Na2Nb2Se3S [P3m1], (11-20) surface, 3.5 Å film | DFT (PBEsol) | surface energy 0.82 J/m²
NaBaAgSnSe4(100) surface [I-4], 14.8-Å-thick slab | mBEEF (remark: doubtful: it includes the strain energy of another functional's geometry) | surface energy 0.23 J/m²
Fe3Al (triiron aluminide) [I4/mmm], (100) slab, 4.0-Å-thick slab | HISS (remark: doubtful: it includes the strain energy of another functional's geometry) | surface energy 1.82 J/m²
HfTiN2(001) surface [I41/amd], 8.7-Å-thick slab | DFT (PBEsol) | surface energy 1.65 J/m²
NaTmS2O8(010) surface [P21/m], 10.3-Å-thick slab | DFT (PBEsol) | surface energy 0.32 J/m²
CoPt3Ni2(100) surface [C2/m], 6.5-Å-thick slab | MACE-MPA-0 (machine-learned potential) | surface energy 1.57 J/m²
NbW2Mo(010) surface [Immm], 9.0-Å-thick slab | MS0 (remark: doubtful: it includes the strain energy of another functional's geometry) | surface energy 3.17 J/m²
SrAu2Cu(10-10) surface [R-3m], 3.8-Å-thick slab | DFT (r2SCAN) | surface energy 1.02 J/m²
Pd2Au3Sn2(100) surface [C2/m], 9.2-Å-thick slab | DFT (PBEsol) | surface energy 1.04 J/m²
TaPt2(001) surface [Pnma], 8.5-Å-thick slab | EAM (force field) | surface energy 2.22 J/m²
Rh4Pt5Zn [P4/mmm], (110) surface, 7.7 Å film | r2SCAN+SOC (remark: doubtful: it includes the strain energy of another functional's geometry) | surface energy 2.23 J/m²
LuPO4 (lutetium phosphate) [I41/a], (001) slab, 13.7-Å-thick slab | DFT (r2SCAN) | surface energy 0.89 J/m²
RuAl12(001) surface [Im-3], 7.5-Å-thick slab | DFT (PBEsol) | surface energy 1.23 J/m²
Zn2GaNO2 [Cmc21], (100) surface, 14.4 Å film | r2SCAN+D4 | surface energy 1.14 J/m²
Zr3Fe2Ir [P4/mmm], (110) surface, 9.0 Å film | HISS (remark: doubtful: it includes the strain energy of another functional's geometry) | surface energy 1.33 J/m²
VNbO4(100) surface [Cmm2], 9.9-Å-thick slab | hybrid DFT (HSE06) (remark: doubtful: it includes the strain energy of another functional's geometry) | surface energy 1.13 J/m²
Au6Ag5In(001) surface [Immm], 18.2-Å-thick slab | DFT (PBEsol) | surface energy 1.19 J/m²
PdCu4(010) surface [C2/m], 5.5-Å-thick slab | PET-OMat-S (machine-learned potential) | surface energy 1.57 J/m²
TiTaSn(001) surface [I4/mmm], 14.6-Å-thick slab | rVV10 | surface energy 0.97 J/m²
Mg5Bi(10-10) surface [R32], 6.4-Å-thick slab | hybrid DFT (HSE06) (remark: doubtful: it includes the strain energy of another functional's geometry) | surface energy 0.55 J/m²
Co2AgAl [P3m1], (11-20) surface, 6.7 Å film | PET-OMat-S (machine-learned potential) | surface energy 1.27 J/m²
ZrTaW2C4(010) surface [P21/m], 6.2-Å-thick slab | hybrid DFT (HSE06) (remark: doubtful: it includes the strain energy of another functional's geometry) | surface energy 3.10 J/m²
MgPt5Pd2(100) surface [I4/mmm], 5.8-Å-thick slab | EAM (force field) | surface energy 1.75 J/m²
CaMg2Cu2(010) surface [Cmc21], 9.0-Å-thick slab | DFT (PBEsol) | surface energy 0.66 J/m²
HfNiGa [P-62m], (10-10) surface, 11.8 Å film | SG4 (remark: doubtful: it includes the strain energy of another functional's geometry) | surface energy 2.52 J/m²
Ca2Zr3O8(100) surface [C2/m], 15.7-Å-thick slab | DFT-LDA (remark: doubtful: it includes the strain energy of another functional's geometry) | surface energy 0.91 J/m²
Au2Cu8Si(100) surface [C2/m], 19.0-Å-thick slab | DFT (PBEsol) | surface energy 1.61 J/m²
kotulskite (palladium monotelluride) [P63/mmc], (11-20) slab, 10.4-Å-thick slab | r2SCAN+rVV10 (remark: doubtful: it includes the strain energy of another functional's geometry) | surface energy 0.75 J/m²
YNi2Ga(10-10) surface [R-3m], 11.8-Å-thick slab | MACE-MPA-0 (machine-learned potential) | surface energy 1.43 J/m²
SrZnGa2(001) surface [Cmcm], 10.1-Å-thick slab | BEEF-vdW (remark: doubtful: it includes the strain energy of another functional's geometry) | surface energy 0.78 J/m²
CaTi2N3(100) surface [Immm], 9.9-Å-thick slab | DFT (PBEsol) | surface energy 1.81 J/m²
RuPdP(110) surface [F-43m], 9.8-Å-thick slab | SCAN+rVV10 (remark: doubtful: it includes the strain energy of another functional's geometry) | surface energy 1.97 J/m²